KLu2FeS6 in R-3, No. 148 by r2SCAN+rVV10 (remark: doubtful: it includes the strain energy of another functional's geometry) -> formation energy from the elements -1.33 eV atom⁻¹
Mg8SeTe7 in P3m1 by r2SCAN meta-GGA -> frequency of the lowest Γ-point optical mode (negative values denote imaginary frequencies) 18.99 cm-1